First-principles data

Compound  Symmetry  System  Theory  Remark  Result
zinc blende gallium(III) arsenide  -  Os replacing Ga (Os(Ga)), net spin 1 μB at charge 0 and 2 μB at charge -1  r2SCAN  the spin is unsure; one charge would lose its carrier to a band; from an extrapolated curve; such barriers missed their lab check, and real ones can be far lower  hole capture barrier Eb (classical, CCD, initial charge state q = -1) 1.62 eV
theta-aluminum oxide  -  interstitial H (H(i)), net spin 1 μB at charge 0 and 0 μB at charge -1  r2SCAN  one charge is never the lowest (negative U); from an extrapolated curve; such barriers missed their lab check, and real ones can be far lower  Eb,n (classical, CC diagram, q = 0 before capture) 0.01 eV; hole capture barrier Eb (classical, CCD, initial charge state q = -1) 0.06 eV
A-type lanthana  -  Sn replacing La (Sn(La)), net spin 0 μB at charge -1 and 1 μB at charge -2, in a metastable form at charge -1  HSE06  one charge is never the lowest (negative U); one vibration describes it poorly; from an extrapolated curve; such barriers missed their lab check, and real ones can be far lower  Eb,n (classical, CC diagram, q = -1 before capture) 0.33 eV; Marcus barrier for electron capture in charge state -1 0.25 eV
rutile titania  -  Ir replacing Ti (Ir(Ti)), net spin 2 μB at charge +1 and 1 μB at charge 0  r2SCAN  depends on the cell's size; the host also self-traps holes; such barriers missed their lab check, and real ones can be far lower  hole capture barrier Eb (classical, CCD, initial charge state q = 0) 0.07 eV; Marcus barrier height for hole trapping at the defect with charge 0 0.08 eV
c-silicon  -  In-Se pair (In(Si)–Se(Si)), net spin 0 μB at charge +1 and 1 μB at charge 0  HSE06  from an extrapolated curve; such barriers missed their lab check, and real ones can be far lower  Eb,n (classical, CC diagram, q = +1 before capture) 0.15 eV
α-quartz SiO2  P3221  S on O's site next to Sn on Si's site, net spin 1 μB at charge +3 and 0 μB at charge +2, in a metastable form at charge +2  HSE06  it has rearranged away from the named sites; one charge is never the lowest (negative U); an unsure charge correction; such barriers missed their lab check, and real ones can be far lower  hole capture barrier Eb (classical, CCD, initial charge state q = +2) 0.00 eV; Marcus barrier height for hole trapping at the defect with charge +2 0.00 eV
monoclinic gallium(III) oxide  -  Ti replacing Ga (Ti(Ga)), on the Ga site with 6 O neighbours at a mean 2.00 Å, net spin 0 μB at charge +1 and 1 μB at charge 0  r2SCAN  from an extrapolated curve; such barriers missed their lab check, and real ones can be far lower  Eb,n (classical, CC diagram, q = +1 before capture) 0.18 eV; Marcus barrier for electron capture in charge state +1 0.19 eV
monoclinic zirconium dioxide  P2_1/c, no. 14  C replacing O (C(O)), on the O site with 3 Zr neighbours at a mean 2.09 Å, net spin 2 μB at charge +2 and 1 μB at charge +1, in a metastable form at charge +1  HSE06  one charge is never the lowest (negative U); the spin is unsure; from an extrapolated curve; such barriers missed their lab check, and real ones can be far lower  Eb,n (classical, CC diagram, q = +2 before capture) 0.43 eV
4H-silicon carbide  -  Cl-H pair (Cl(C)–H(i)), on the hexagonal site of C, net spin 1 μB at charge +1 and 0 μB at charge 0, in a metastable form at charge +1  HSE06  from an extrapolated curve; such barriers missed their lab check, and real ones can be far lower  hole capture barrier Eb (classical, CCD, initial charge state q = 0) 2.07 eV
antiferrodistortive STO  -  Rh replacing Ti (Rh(Ti)), net spin 1 μB at charge 0 and 0 μB at charge -1  DD-r2SCAN  depends on the cell's size; may include a distortion of the host itself; from an extrapolated curve; such barriers missed their lab check, and real ones can be far lower  hole capture barrier Eb (classical, CCD, initial charge state q = -1) 0.14 eV
monoclinic hafnia  P2_1/c, no. 14  H-O pair (H(i)–O(i)), net spin 1 μB at charge -2 and 0 μB at charge -3, in a metastable form at charge -2  HISS  one charge is never the lowest (negative U); the pair isn't bound at some charges; such barriers missed their lab check, and real ones can be far lower  Eb,n (classical, CC diagram, q = -2 before capture) 0.11 eV; Marcus barrier for electron capture in charge state -2 0.19 eV
wurtzite GaN  P63mc  Mn on Ga's site next to a vacancy of N, net spin 5 μB at charge 0 and 4 μB at charge -1  r2SCAN  such barriers missed their lab check, and real ones can be far lower  Eb,n (classical, CC diagram, q = 0 before capture) 0.14 eV; Marcus barrier for electron capture in charge state 0 0.14 eV; hole capture barrier Eb (classical, CCD, initial charge state q = -1) 1.25 eV; Marcus barrier height for hole trapping at the defect with charge -1 1.02 eV